First-principles data

An O atom (neighbours Ga at 1.95 Å (which has 4 O), Ga at 1.98 Å (5 O), Ga at 2.01 Å (5 O), Ga at 2.27 Å (5 O); 3.87 Å from the defect) at an O vacancy (charge +2; the missing O was bonded to 1 In and 2 Ga; nearest metals Ga at 2.4 Å, Ga at 2.6 Å, In at 2.6 Å, In at 3.0 Å and Ga at 3.1 Å) in amorphous oxide of In and Ga in the atomic ratio 1:5 was studied in LAK on r2SCAN geometries (remark: such values missed their lab check; a learned potential made the glass; includes a lasting rearrangement of the glass), where its quadrupole coupling C_Q of ¹⁷O equals 3.47 MHz and its field-gradient asymmetry η equals 0.43.
Within r²SCAN, an O atom (bonded to 1 Ga and 3 Zn; 3.05 Å from the defect) at interstitial H (charge +1; as a hydroxyl; nearest metals Zn at 2.3 Å, Zn at 2.4 Å, Zn at 2.5 Å, Ga at 2.8 Å and Zn at 2.8 Å) in amorphous In-Ga-Zn-O (In:Ga:Zn = 1:3:6) (remark: not checked against measurements; a learned potential made the glass; without the cell's charged background, about 0.2 eV higher per unit of positive charge; with the core hole its sign may differ) is found to have an initial-state O 1s binding-energy shift (relative to its element's mean in the defect-free film) of -0.06 eV and an initial-state O 1s binding-energy shift (relative to the same atom without the defect) of 0.38 eV.
Within r2SCAN on HSE06 geometries, a Zn–Zn defect pair (Zn(Ga)–Zn(Ga)) in beta-gallium oxide (charge -1, spin 1/2, on the Ga site with 4 O at a mean 1.84 Å and the Ga site with 4 O at a mean 1.84 Å, about Cs symmetry, nucleus: Ga with 6 O at 1.95 to 2.02 Å, 3.46 Å from the atom with the most spin) is found to have a quadrupole coupling eQVzz/h of ⁶⁹Ga of -11.6 MHz and a net spin on the atom (in its Voronoi cell) of -0.001 electrons.
Within r2SCAN-D4/SMD//B3LYP-D4, the aqueous cleavage of the Ge-O bond of GeH(GeH3)2-OH (a cluster model of germanium) by OH⁻ (explicit solvation by 3 further H2O, 1 mol dm⁻³ etchant, by an associative mechanism) (remark: this method missed its lab check) is found to have a Gibbs energy of the reactant complex relative to the separated reactants (25 °C) of 7.6 kJ/mol, a Gibbs energy of the first transition state relative to the separated reactants (Ge-O forms and H transfer, 25 °C) of 32.8 kJ/mol, a Gibbs energy of the intermediate relative to the separated reactants (adduct, 25 °C) of 31.3 kJ/mol, a Gibbs energy of the second transition state relative to the separated reactants (Ge-O breaks and H transfer, 25 °C) of 31.5 kJ/mol and a Gibbs energy of the product complex relative to the separated reactants (25 °C) of 9.2 kJ/mol.
An In atom (neighbours O at 2.01, 2.06 and 2.08 Å; nearest metal In at 2.99 Å; 2.94 Å from the defect) with the most spin in its sphere at an O vacancy holding one H (charge 0; as H on metal; the missing O was bonded to 3 In; nearest metals In at 2.1 Å, In at 2.2 Å, In at 2.8 Å, In at 2.9 Å and In at 3.5 Å) in amorphous oxide of In and Zn in the atomic ratio 2:1 was studied in LAK on r2SCAN geometries (remark: a learned potential made the glass; the structure isn't a minimum in HSE06; this form is never the stable one in HSE06), where its net s spin on the atom (in its PAW sphere) equals 0.061 electrons, its net p spin on the atom (in its PAW sphere) equals 0.079 electrons and its net d spin on the atom (in its PAW sphere) equals 0.008 electrons.
Co(iPr-dad)2 adsorbed on Co/Si-terminated CoSi(100) precovered with 10.2 H per nm² (1.56 nm² cell, iPr-dad: 1,4-diisopropyl-1,4-diazabutadiene) was studied in r2SCAN+rVV10//rev-vdW-DF2 (remark: the same calculation in rev-vdW-DF2 missed its lab check on clean surfaces; the energy of spin polarization is rev-vdW-DF2's; the slab's lower magnetic state isn't used; it binds differently on the clean surface), where its change in adsorption energy from the clean surface (positive if weaker) equals 1.18 eV.
vacant N site near the boundary between HfO2 and GaN(0001) (4.1 Å into the GaN from interface 1 (Ga-face (0001) GaN against HfO2), site bonded to 4 Ga) was studied in HSE06 (remark: one site in one model; a metastable level; this method missed its lab check), where its transition level above valence band of amorphous HfO2 (+2/+1) equals 1.58 eV, its transition level below conduction band of amorphous HfO2 (+2/+1) equals 3.97 eV, its transition level above valence band of GaN (+1/0) equals 3.03 eV, its transition level below conduction band of GaN (+1/0) equals 0.18 eV, its transition level above valence band of amorphous HfO2 (+1/0) equals 4.13 eV and its transition level below conduction band of amorphous HfO2 (+1/0) equals 1.43 eV.
Co hopping along the Cu/TiN coincidence interface (Cu(111) ∥ TiN(111), N-terminated) (commensurate 4:3 interface supercell, rotated 30°, TiN strained -2.4%/-2.4%) was studied in RPBE (remark: the same calculation in r2SCAN missed its lab check; an idealized interface), where its migration barrier of the pair of substitutional Co and a vacancy on Cu sites (along [-101]) equals 0.82 eV and its migration barrier of the pair of substitutional Co and a vacancy on Cu sites (along [1-21]) equals 0.82 eV.
Within HSE06, a Si dangling bond (backed by three N) with added F near the interface of Si3N4 on GaN(1-100) (5.0 Å into the amorphous Si3N4 from interface 2) (remark: one site in one model; the site was built around H, so may be tight; a lower structure may be missing; not checked against measurements) is found to have a binding energy (positive if bound) relative to interstitial F 4.7 Å into the amorphous Si3N4 (Fermi level at the VBM of GaN) of 2.07 eV, a binding energy (positive if bound) relative to interstitial F 4.7 Å into the amorphous Si3N4 (Fermi level at mid-gap of GaN) of 2.07 eV and a binding energy (positive if bound) relative to interstitial F 4.7 Å into the amorphous Si3N4 (Fermi level at the CBM of GaN) of 2.07 eV.
Within LAK on r2SCAN geometries, a Zn atom (bonded to 4 O; 3.91 Å from the defect) at an O vacancy holding one H (charge -1; as H on metal; the missing O was bonded to 1 In and 3 Zn; nearest metals In at 1.7 Å, Zn at 1.9 Å, Zn at 2.0 Å, Zn at 2.2 Å and Zn at 3.1 Å) in amorphous oxide of In and Zn in the atomic ratio 1:3 (remark: such values missed their lab check; a learned potential made the glass; it may ionize in a larger cell; metals trap two of the electrons, and in HSE06 such forms are almost never as stable as charge +1) is found to have a quadrupole coupling C_Q of ⁶⁷Zn of 13.1 MHz.
Within DD-PBE0 on HSE06 geometries, Ga on Zr's site next to N on O's site in monoclinic ZrO2 (P21/c) (charge +3, spin 1/2, on the O site with 3 Zr at a mean 2.09 Å, about C1 symmetry, nucleus: Zr with 7 O at 2.03 to 2.43 Å, 3.44 Å from the atom with the most spin) (remark: the isotropic part is numerically unsure by about 3 MHz; the isotropic part lacks core polarization) is found to have an isotropic ⁹¹Zr hyperfine coupling a of -4.06 MHz.
the gas-phase reaction Ru(dmbd)(CO)2 + Si(CH3)(OSiH3)3 → Ru(Si(OSiH3)3)(dmbd)(CH3)(CO)2 (second reactant: a molecular model of a methyl; surface modeled: a low-k organosilicate; dmbd: 2,3-dimethylbutadiene) was studied in PW6B95-D3(BJ)//ωB97X-D3(BJ) (remark: not checked against measurements; the pair has a much lower bound form, so the molecule may stay on the site instead), where its reaction enthalpy at 298 K equals -3.8 kJ/mol.
adsorbed MoCl4 on Si-terminated Mo3Si(110) carrying 7.4 pre-adsorbed Cl per nm² (cell cross-section 1.35 nm^2) was studied in r2SCAN+rVV10//rev-vdW-DF2 (remark: the same calculation in rev-vdW-DF2 missed its lab check on clean surfaces; the layer rearranges into a higher form than its reference, and a lower one may exist), where its adsorption energy (negative if bound) equals -0.35 eV.
Within RPBE, Ru diffusion in bulk Mo (remark: the same calculation in r2SCAN missed its lab check) is found to have an energy of the substitutional Ru above the most stable state of Ru there of 0.00 eV and an energy of the pair of substitutional Ru and a vacancy on Mo sites above the most stable state of Ru there of 2.41 eV.
Reacted NF3 (split into N (on Si) and 3 × F (on Si)) on NH2/H-terminated Si(100)-(2×1) (one of each per dimer, all NH2 on the same side of the dimer row) (at a coverage of 0.85/nm²) was studied in r2SCAN on r2SCAN+rVV10 geometries (remark: other products may be lower), where its shift of the vacuum level by the adsorbate (relative to the adsorbate-free surface) equals 0.30 eV.
Within r2SCAN ΔSCF on r2SCAN+rVV10 geometries, an F atom (bonded to C; one of 5 alike) of intact adsorbed hexafluoroacetylacetone (enol) on pristine tungsten (110) substrate (at a coverage of 0.88/nm²) (remark: not checked against measurements) is found to have a core-level F 1s binding-energy shift (relative to F bonded to C in gaseous Hhfac, a weighted mean over 6 such atoms, after adding the adsorbate-free surface's work function) of -2.13 eV, an initial-state part of the F 1s shift (relative to F bonded to C in gaseous Hhfac, a weighted mean over 6 such atoms, after adding the adsorbate-free surface's work function) of -0.15 eV and a final-state (screening) part of the F 1s shift (relative to F bonded to C in gaseous Hhfac, a weighted mean over 6 such atoms, after adding the adsorbate-free surface's work function) of -1.98 eV.
the reaction CH3CNCH(CH2)CH2* → CH2CH(CH2)N* + CH3C* on Al-terminated NiAl(100) was studied in rev-vdW-DF2 (remark: this method missed its lab check), where its activation barrier from the adsorbed reactant equals 0.60 eV.
interstitial Zr in amorphous Ta40W35Si25 (starting positions at the largest voids, after relaxation, mean over sites) was studied in RPBE on r2SCAN geometries (remark: the same calculation in r2SCAN missed its lab check; a learned potential made the glass; some hops don't start from their lowest state; other atoms move most in some hops; the glass settled further at some sites; single hops understate the barrier to diffusion), where its barrier of the easiest single hop equals 1.89 eV and its solution energy at the easiest hop's saddle (against bulk Zr) equals 3.15 eV.
Al/H co-substituted polar orthorhombic Hf0.5Zr0.5O2, Al at 3.12% of the cation sublattice and H at 1.56% of the anion sublattice (no applied stress, Zr16Hf15AlO63H quasirandom supercell (one configuration), homogeneous reversal via polar-spacer layer interchange) was studied in PBEsol (remark: not checked against measurements), where its energy of the reversed state relative to the start, with the dopants left in place equals 16.1 meV per formula unit and its spontaneous polarization (half the charge switched along c) equals 51.8 μC/cm².
Within r2SCAN+rVV10, the reaction Si-O + CH3OH → Si-OCH3 + H-O of one molecule with one Si-O bond in a-SiOCN (11 at.% H, Si40O40N18C10H14 supercell) (for one 1.63 Å Si–O bond chosen for its low-energy transition state, attacked Si coordinated by 4 O, leaving O by 2 Si, Si–O–Si angle 144°) (remark: the glass is a bond-switching model) is found to have a zero-point correction to the energy of the molecule beside the bond before it reacts (relative to the free gas and the empty glass) of 0.05 eV, a zero-point correction to the transition-state energy (relative to the free gas and the empty glass) of -0.05 eV and a zero-point correction to the reaction energy (from the free gas and the empty glass) of 0.06 eV.
Within r2SCAN+rVV10, Nb_4 cluster on TiN(111) with O at 100% of the next-layer N sites (lowest-energy 2D structure, lying flat) (remark: an idealized termination; the flat form isn't level) is found to have a shortest Nb-Nb distance within the cluster of 2.33 Å, a shortest distance to a surface O atom of 2.00 Å, a net Bader charge on the cluster of 3.31 e, a net Hirshfeld spin moment on the cluster of 0.4 μB and an adhesion energy against the free cluster frozen in this shape (positive if bound) of 10.27 eV.
Within LC-ωPBE-D3(BJ)/SMD//B3LYP-D4, Si-Si scission by OH⁻(aq) (Si model cluster: Si(SiH3)(OH)2-SiH3) (explicit solvation by 2 further H2O, 1 mol dm⁻³ etchant, by an associative mechanism) (remark: this method missed its lab check) is found to have a Gibbs energy barrier at 25 °C (largest rise from the reactants or any minimum reached first) of 45.8 kJ/mol and a log10 of the Eyring rate per bond in s⁻¹ (25 °C, 1 mol/L of etchant) of 4.8.
Within HSE06 ΔSCF, an O atom (bonded to 2 Si at 1.59 to 1.72 Å with an angle of 133°; 2.3 Å from the defect's centre; 1.2 Å into the amorphous SiO2 from the interface) at interstitial H (charge -1; 0.1 Å into the Si0.75Ge0.25 from the interface) in a stack of SiO2 on Si0.75Ge0.25(110) biaxially strained to the Si lattice constant (remark: atoms' shifts narrowly missed their lab check; one small model of the interface) is found to have a core-level O 1s binding-energy shift (relative to the mean line inside the amorphous SiO2 without the defect) of -2.34 eV.
a freestanding (0001)-oriented film of wurtzite ZnO (P63mc, 6 cation layers thick) (2×2 supercell, 2 OH⁻ adsorbed on the positive surface and as many H⁺ on the negative surface per 36 Å² cell) was studied in r2SCAN+rVV10 (remark: not checked against measurements), where its change from the bulk in the spacing between cation layers 1 and 2 (counted from the polarization's positive face) equals 0.9 %, its change from the bulk in the spacing between cation layers 2 and 3 (counted from the polarization's positive face) equals 0.1 %, its change from the bulk in the spacing between cation layers 3 and 4 (counted from the polarization's positive face) equals 0.4 %, its change from the bulk in the spacing between cation layers 4 and 5 (counted from the polarization's positive face) equals 0.3 % and its change from the bulk in the spacing between cation layers 5 and 6 (counted from the polarization's positive face) equals 0.6 %.
Within PBEsol, an α-In2Se3-type monolayer of In2SeTe2 (Se-In-Te-In-Te from the bottom) (polar form = fourfold metal below, reversed form = fourfold metal above, evaluated at the polar form's lattice) (remark: not checked against measurements; the gap closes away from the polar form, so it's sensitive to the k-mesh) is found to have an energy relative to the polar form of 19.20 meV per 5-atom cell.
Within PBEsol on r2SCAN geometries, Ga substituting for B (Ga(B)) in hexagonal zirconium diboride (#191) (rich limits from the elemental reference phases or the onset of spontaneous vacancy formation, neglecting secondary compound phases) (remark: not checked against measurements; may not be converged with the cell's size) is found to have a solution energy (Zr-rich, Ga from bulk Ga) of 1.23 eV and a solution energy (B-rich, Ga from bulk Ga) of 2.85 eV.
Within r²SCAN, an In atom (neighbours O at 2.13, 2.13, 2.20, 2.30 and 2.40 Å; H at 1.86 Å; nearest metal Ga at 2.93 Å; 1.86 Å from the defect) at an O vacancy with one H 2.8 Å away (charge -1; as H on metal; the missing O was bonded to 3 In; the metals nearest to the vacant site are In at 1.6 Å, In at 1.8 Å, In at 2.3 Å, In at 3.2 Å and Ga at 3.6 Å) in amorphous In-Ga-Zn-O (In:Ga:Zn = 3:1:1) (remark: such values missed their lab check, which had only other elements; a learned potential made the glass; it may ionize in a larger cell; metals trap two of the electrons, and in HSE06 such forms are almost never as stable as charge +1) is found to have a quadrupole coupling C_Q of ¹¹⁵In of 235 MHz and a field-gradient asymmetry η of 0.86.
The reaction 1/2 H2(g) → H(surface) on 4H-SiC(000-1), with one H on each top C atom, after adsorbing 2.0 H per nm² (0.98 nm² cell) was studied in rev-vdW-DF2//r2SCAN+rVV10 (remark: r2SCAN+rVV10 missed its lab check on metals; a rebuilt layer, which a real surface needn't reach; on the hexagonally stacked one of this polytype's two terraces), where its mean reaction energy (from zero up to this coverage) equals 0.34 eV.
Within r2SCAN on HSE06 geometries, F on O's site next to Zr on Hf's site in HfO2 (Pca21) (charge 0, spin 1/2, on the O site with 3 Hf at a mean 2.10 Å, about C1 symmetry, nucleus: Hf with 7 O at 2.04 to 2.26 Å, 3.48 Å from the atom with the most spin) (remark: the electron may be partly the host's own) is found to have a net spin on the atom (in its Voronoi cell) of 0.008 electrons.
Within RPBE on rescaled r2SCAN geometries, a freestanding 3.1-nm-thick (110)-oriented thin film of cubic ScAl (#221) (13-layer slab) (remark: not checked against measurements) is found to have an excess energy over the bulk crystal (0 K) of 0.092 eV/atom and an excess energy per nominal surface area (0 K) of 1.16 J/m².
Within harmonic transition-state theory on optB88-vdW//rev-vdW-DF2, the reaction HCOOH* → HCO* + OH* on Ru(0001) precovered with 1.3 dmbd per nm² (1.59 nm² cell, dmbd: 2,3-dimethylbutadiene) (remark: the same calculation in rev-vdW-DF2 missed its lab check on clean surfaces' barriers; an adsorbed state may be short-lived) is found to have a log10 of the backward rate constant in s⁻¹ (300 °C, per site at unit coverages) of 7.0.
Within r2SCAN molecular dynamics, the recoil ejection of OH from the surface of GaAs(110) terminated by one OH per surface Ga atom and one H per surface As atom (COM kick to OH along the outward normal, E_recoil = 4.743 eV, 1 O-Ga bond to slab, group's O at depth 0.49 Å from topmost atom, A_cell = 1.35 nm², T = 0 K, one run) is found to have a kinetic energy of the OH along the normal (at 7.62 fs) of 3.70 eV, a kinetic energy of the OH along the normal (at 16.37 fs) of 2.34 eV, a kinetic energy of the OH along the normal (at 26.87 fs) of 1.35 eV, a kinetic energy of the OH along the normal (at 41.87 fs) of 0.83 eV, a kinetic energy of the OH along the normal (at 59.87 fs) of 0.54 eV and a kinetic energy of the OH along the normal (at 80.87 fs) of 0.39 eV.